Calculations on a surface O atom (bonded to H and Si, and to Hf of the adsorbate; level with the adsorbate-free surface's top heavy atom) beside the adsorbed product of the step O-HfBr3* + H2O → O-HfBr2(OH)* + HBr (earlier: HfBr4 binds at O-H and loses Br as HBr) on α-cristobalite SiO2(101) with 4.9 single silanols per nm² (coverage 0.61 per nm²) with r2SCAN on r2SCAN+rVV10 geometries (remark: the product may have lower forms) yield an atoms-in-molecules (AIM) charge on O in the ground state of -1.45 e and a Bader charge of O with the core hole (hole charge included) of -0.87 e. With DFT-r2SCAN, we obtain for the H_{i}–O_{i} pair in monoclinic hafnia in P21/c (in the q = -1 charge state) a q_Bader(O) for one atom 2.7 Å from the defect center of -1.28 e, a q_Bader(O) for one atom 2.8 Å from the defect center of -1.29 e, an average Bader charge of 2 Hf atoms 2.9 Å from the defect center of 2.63 e, a q_Bader(O) for one atom 2.9 Å from the defect center of -1.36 e, a q_Bader(Hf) for one atom 3.1 Å from the defect center of 2.62 e and a q_Bader(O) for one atom 4.4 Å from the defect center of -1.35 e.